DFT results

Compound  Symmetry  Theory  Result
tetragonal ZnRuTaO6 (zinc ruthenium tantalum oxide)  P4_2nm, no. 102  r2SCAN and HSE06  C11 252 GPa; C12 183 GPa; C13 155 GPa; C33 395 GPa; C44 85.7 GPa; C66 177 GPa
Sr2Hf3O8  C2/m  r²SCAN  mean on-site force constant Φ_ii of Sr 126 N/m; mean on-site force constant Φ_ii of Hf 388 N/m; mean on-site force constant Φ_ii of O 195 N/m